DFT results

V_O with added N near the a-Al2O3/a-InGaZn4O7 interface, distance from interface 2 into the amorphous InGaZn4O7: 0.2 Å | HISS (remark: one site in one model; a lower structure may be missing; not checked against measurements) | binding energy of N relative to a free N atom (positive if bound), charge state +2 before and after binding 2.75 eV
bare Mo(110), surface Mo atom (bonded to 10 Mo, and to Cl and Si of the adsorbate; 0.2 Å above the adsorbate-free surface's top heavy atom; one of 2 alike) beside reacted SiCl4 (split into ClSi (on Mo) and 3 × Cl (on Mo)), coverage 0.89 per nm² | r2SCAN ΔSCF on r2SCAN+rVV10 geometries (remark: its lab check passed, but had no case like this; other products may be lower) | Fermi-referenced Mo 3d5/2 XPS binding energy calibrated to a single measured peak 227.82 eV | XPS chemical shift of Mo 3d5/2 from the substrate component -0.08 eV | Mo 3d5/2 CLS in the initial-state approximation, relative to the substrate peak 0.08 eV | final-state (screening) contribution to the Mo 3d5/2 binding energy shift from the substrate line -0.16 eV